Simulation summary

Within PET-OMat-S (machine-learned potential), rhombohedral Zn2Be2STe3 in R3m (remark: without LO-TO splitting) is found to have a highest Γ-point phonon frequency of 563 1/cm.

Within PET-OMat-S (machine-learned potential), Fe8Al in I4/mmm (remark: without LO-TO splitting) is found to have a highest Γ-point phonon frequency of 330 1/cm.

monoclinic PbSr2Ba3O6 in C2 was studied in MACE-MPA-0+D3(BJ) (machine-learned potential) (remark: without LO-TO splitting), where its highest Γ-point phonon frequency equals 387 1/cm.

Within PBEsol, YScSb in P4/nmm (remark: without LO-TO splitting) is found to have a highest Γ-point phonon frequency of 256 1/cm.